Calculated properties

An O atom (bonded to 1 Ga and 2 Zn at 1.80 to 1.95 Å) (the 3rd highest in coupling of 3 such) in amorphous Ga-Zn oxide (Ga:Zn = 1:1) (defect-free, quenched sample 6) was studied in r²SCAN (remark: such values missed their lab check; a learned potential made the glass), where its nuclear quadrupole coupling constant C_Q of ¹⁷O equals 4.19 MHz and its η (EFG) equals 0.58.
Within ωB97M-V//ωB97X-D3(BJ), the gas-phase dissociative ionization e⁻ + NbCl5(OMe2) → NbCl5⁺ + Me2O + 2 e⁻ (remark: not checked against measurements) is found to have a thermodynamic threshold (T = 0 K) of 10.99 eV.
The reaction N2H4(g) + C2H5* → N2H3* + C2H6(g) (exchange with a surface group; the molecule's H atom bonds to the surface group's C atom, and the rest of the molecule stays on the surface) at a surface Ga atom on otherwise adsorbate-free GaN(112̄0) surface (H on an adjacent N, 1.14 nm² surface cell) was studied in HSE06-D3(BJ)//r2SCAN+rVV10 (remark: not checked against measurements), where its activation energy from the adsorbed state equals 1.74 eV, its ETS relative to separated reactants equals -0.32 eV and its reverse barrier from the adsorbed products equals 0.54 eV.
Within PBEsol, Mo substituting for Ni at the (011) twin boundary in MnP-type NiSi (one solute atom per 0.66 nm²) (remark: not checked against measurements) is found to have a Rice-Wang ΔW_sep per solute, most favorable free-surface site on either side of the fracture (< 0 embrittling) of -0.17 eV.
Within r²SCAN, interstitial oxygen near the interface between amorphous HfO₂ and the underlying amorphous InGaZnO₄ (3.8 Å into amorphous HfO₂ from interface 1, bonded to 3 Hf at charge +2 and to 1 Ga + 2 Hf + 1 In at charge -2) (remark: one site in one model; the defect moves or rebonds away from this site; its depth differs with its charge; the same calculation in HSE06 missed its lab check) is found to have a thermodynamic charge-state transition energy (0/-2) measured from the valence band top of amorphous InGaZnO₄ of 1.12 eV.
Within r2SCAN ΔSCF, a Ga atom (neighbours O at 1.90, 1.93, 2.04, 2.05, 2.10 and 2.12 Å; nearest metal Ga at 2.87 Å; 2.66 Å from the defect) at interstitial H (charge +1; as a hydroxyl; nearest metals Ga at 2.3 Å, Ga at 2.6 Å, Ga at 2.7 Å, Ga at 2.7 Å and Ga at 2.9 Å) in amorphous Ga2O3 (remark: not checked against measurements; a learned potential made the glass; without the cell's charged background, about 0.2 eV higher per unit of positive charge) is found to have a XPS chemical shift ΔEb of the Ga 2p level relative to its mean in the defect-free film of 0.34 eV.
The band of the Si-O stretch of OH bonded to Si (mixed with the bend of OH bonded to Si; motion of the slab's own bonds; 8 modes per cell) at the reacting site before the step O-H* + HfI4 → O-HfI3* + HI on α-cristobalite SiO₂(101) slab bearing 4.9 single silanols (≡Si-OH) per square nanometer of surface (simulation cell of 1.6 nm²) was studied in PBEsol (remark: such values missed their lab check in r2SCAN+rVV10), where its intensity-weighted band center in the harmonic approximation equals 910 cm-1.
the aqueous cleavage of the Si-Br bond of Si(SiH3)3-Br (a cluster model of silicon after a halogen's etch) by HF2⁻ (4 further explicit waters, etchant at 1 mol/L, associative path) was studied in ωB97M-V/C-PCM//B3LYP-D4 (remark: this method missed its lab check; the change with temperature is unreliable; rough, as its top isn't a saddle), where its base-10 logarithm of the per-bond Eyring rate in s⁻¹ at 80 °C and an etchant concentration of 1 mol L⁻¹ equals 8.5.
a single Nb adatom on bare C54-TiSi2(001) (including any reaction with the surface) was studied in r2SCAN+rVV10 (remark: this method missed its lab check; may include a change of the surface itself; it reacts with the surface, and a lower structure may well be missing; the thin slab distorts; the surface is metastable, as it has a lower form), where its Eb = E_slab + E_atom − E_slab+atom equals 8.69 eV.
Within DD-RSH-CAM, Ni incorporated on the Al sublattice in InAl₃P₄ (indium aluminum phosphide) in P4̄3m (ordered phase of the alloy) (remark: this method missed its lab check on levels) is found to have a zero-phonon line energy E_ZPL for capture of an electron by the defect with charge 0 of 2.17 eV, a relaxation energy for electron capture in charge state 0 of 0.17 eV, an average phonon energy ⟨ħω⟩ for electron trapping at a defect of charge 0 of 35 meV, a lower bound on the electron–phonon coupling strength (Huang–Rhys S) for electron capture at defect charge 0 of 4.8, a classical barrier for nonradiative electron capture in the 0 charge state of 5.97 eV and a free-to-bound emission peak (radiative electron capture, initial q = 0) of 2.00 eV.
the gas-phase abstraction by NH₂ from Co(acetylacetonate)2, giving Co(CH₃C(O)CHC(CH₂)O)(acetylacetonate) + NH₃ (acac: acetylacetonate) was studied in ωB97X-D3(BJ), where its change in entropy from reactants to products at 298 K and 1 bar equals 1.5 J/(mol K) and its ΔZPE_rxn equals 5.2 kJ mol⁻¹.
gaseous GaH2(OtBu) (name: (tert-butoxo)dihydridogallium) was studied in binary-encounter-Bethe (BEB) theory on G0W0 levels//ωB97X-D3(BJ) (remark: not checked against measurements), where its k_ion (Maxwellian electrons, kBT = 2 eV) equals 3e-16 m³/s, its k_ion (Maxwellian electrons, kBT = 3 eV) equals 2.8e-15 m³/s, its k_ion (Maxwellian electrons, kBT = 5 eV) equals 2e-14 m³/s and its k_ion (Maxwellian electrons, kBT = 10 eV) equals 1.1e-13 m³/s.
An O atom (of a hydroxyl; neighbours In at 2.19 Å (which has 6 O), In at 2.23 Å (5 O), In at 2.23 Å (5 O); H at 0.986 Å; 0.99 Å from the defect) at interstitial H (charge +1; as a hydroxyl; nearest metals Zn at 2.3 Å, In at 2.6 Å, In at 2.7 Å, In at 2.7 Å and In at 2.8 Å) in amorphous indium-zinc oxide (2:1 In:Zn) was studied in LAK on r2SCAN geometries (remark: such values missed their lab check; a learned potential made the glass; the structure isn't a minimum in HSE06), where its nuclear quadrupole coupling constant C_Q of ¹⁷O equals -5.50 MHz and its η (EFG) equals 0.56.
gaseous PtF(acac)⁻ (doublet, anion of: (acetylacetonato)fluoroplatinum) was studied in ωB97X-D3(BJ), where its Hirshfeld charge of the platinum atom equals 0.01 e, its Hirshfeld charge of the fluorine atom equals -0.47 e, its Hirshfeld charge on the acac ligand equals -0.54 e, its spin population (Hirshfeld) of the platinum atom equals 0.86, its spin population (Hirshfeld) of the fluorine atom equals 0.02 and its Hirshfeld spin population on the acac ligand equals 0.12.
Within r²SCAN, a Ga atom (bonded to 4 O; 3.17 Å from the defect) at interstitial H (charge +1; as a hydroxyl; nearest metals In at 2.5 Å, Zn at 2.5 Å, Zn at 2.8 Å, In at 2.9 Å and In at 3.0 Å) in amorphous phase of In-Ga-Zn-O with 3:2:1 cation stoichiometry (remark: such values missed their lab check; a learned potential made the glass) is found to have a ⁷¹Ga QCC (C_Q) of 16.3 MHz and a η (EFG) of 0.48.
a bilayer of BiTeBr (Te-Bi-Br from the bottom) on BiTeBr (Br-Bi-Te from the bottom) in AcB BaC stacking (sites lettered from the bottom, anions in capitals) was studied in r2SCAN+rVV10 (remark: not checked against measurements), where its ΔE relative to AcB CbA stacking equals 88.90 meV per unit cell and its interlayer separation measured between the facing planes of atoms equals 4.095 Å.
Within r²SCAN, an As vacancy complexed with Zn incorporated on the Ga sublattice in zinc-blende GaAs in F4̄3m (spin-polarized, total moment 1 μB at charge state -1 and 0 μB at charge state -2) (remark: one charge is never the lowest (negative U); one vibration describes it poorly; such barriers missed their lab check, and real ones can be far lower) is found to have a classical e⁻ capture barrier (CCD curve crossing, q_initial = -1) of 0.09 eV, a nonradiative electron capture barrier in the Marcus approximation, charge state -1 before capture of 0.05 eV and a Marcus barrier height for hole trapping at the defect with charge -2 of 0.13 eV.
N incorporated on the O sublattice complexed with Hf incorporated on the Y sublattice in cubic Y₂O₃ (charge +1, spin 1/2, on the Y site with 6 O at a mean 2.28 Å, about C1 symmetry, nucleus: O with 4 Y at 2.21 to 2.34 Å, 4.66 Å from the atom with the most spin) was studied in HSE06, where its ¹⁷O hyperfine coupling (Axx + Ayy + Azz)/3 equals -4.96 MHz, its anisotropic part b of the ¹⁷O hyperfine interaction (A∥ = a_iso + 2b) equals -2.16 MHz, its ¹⁷O quadrupolar coupling constant CQ equals -0.82 MHz, its quadrupole asymmetry parameter equals 0.65, its integrated spin magnetization in the atom's Voronoi volume equals 0.012 electrons and its PAW-sphere s spin population of the atom equals 0.001 electrons.
Zr dissolved in MoN (molybdenum nitride) in Pnma (element-rich limits at μi = μi(pure element) or where a vacancy formation energy reaches zero, other compounds neglected) was studied in r²SCAN (remark: this method missed its lab check; the perfect host can distort, which makes this less sure; this route is in doubt), where its activation energy for Mo-vacancy-mediated diffusion at equilibrium under Mo-rich conditions, referenced to the most stable site equals 3.57 eV and its equilibrium activation energy for diffusion by the Mo vacancy mechanism, relative to its most stable site (N-rich limit) equals 2.54 eV.
A Zn atom (bonded to 4 O; 3.20 Å from the defect) at an O vacancy holding one H (charge -1; as H on metal; the missing O was bonded to 2 In and 1 Ga; nearest metals In at 2.0 Å, In at 2.1 Å, Ga at 2.1 Å, Zn at 2.7 Å and Zn at 3.2 Å) in amorphous phase of In-Ga-Zn-O with 2:1:1 cation stoichiometry was studied in r²SCAN (remark: such values missed their lab check; a learned potential made the glass; it may ionize in a larger cell; metals trap two of the electrons, and in HSE06 such forms are almost never as stable as charge +1), where its C_Q(⁶⁷Zn) equals 34.4 MHz and its η (EFG) equals 0.16.
Within a mean-field microkinetic model on optB88-vdW//rev-vdW-DF2 (worse than guessing on published processes), thermal ALD W on W(110), pulse sequence WF₆ → NH₃ → H₂ (doses: 10 Pa for 2 s then 100 Pa for 10 s then 100 Pa for 10 s, with 5 s purges) (remark: this model missed its lab check; saturation is unsure, as dense layers rebuild the surface; no growth of W; that may be false, as this functional puts deposition too far uphill) is found to have a net W growth per cycle at 100 °C of 0.00 atoms/nm² and a net W growth per cycle at 200 °C of 0.016 atoms/nm².
Within harmonic transition-state theory on rev-vdW-DF2, the reaction Hf(cyclo[C(CH2)CHCHCHCH])(CH3O)(MeCp)(CH3)* → Hf(CH3O)(MeCp)(CH3)* + cyclo[C(CH2)CHCHCHCH]* on Si-terminated HfSi(210) (axes b < c < a) (remark: this method missed its lab check on barriers; an adsorbate's ring lies on the surface, and has nearly left its metal) is found to have a lg(k_fwd/s⁻¹) at 200 °C of 7.8, a lg(k_fwd/s⁻¹) at 300 °C of 8.6 and a lg(k_fwd/s⁻¹) at 400 °C of 9.2.
a ferroelectric o-phase (Pca21) Hf₀.₅Zr₀.₅O₂ (001) layer between two grounded Ti-terminated TiN (111) contacts (8 cation planes thick, ordered alloy, rock-salt TiN strained to fit the film, abrupt single-domain model, polarization counted from cubic fluorite, polarized from bottom to top, with one added H atom between cation planes 6 and 7 from the bottom, one per 79 Å², neutral cell) was studied in r2SCAN+rVV10 (remark: not checked against measurements; the film became distorted at an interface), where its E_f of the added H vs. H₂ at 0 K (uncorrected) equals -0.26 eV, its Bader electron transfer from the defect to the bottom electrode atoms equals -0.02, its defect-to-top-electrode electron transfer (Bader, electrode atoms only) equals 0.10 and its Bader charge of the added H equals -0.55 e.
Within r2SCAN+rVV10//rev-vdW-DF2, the reaction Mo(cyclo[CCHCHCHCH])(Cp)* → Mo(Cp)* + cyclo[CCHCHCHCH]* on Mo/N-terminated β-Mo2N(001) (remark: this method puts whole depositions too far uphill; an adsorbate's ring lies on the surface, and has nearly left its metal) is found to have a reaction energy with each species adsorbed separately of 0.45 eV.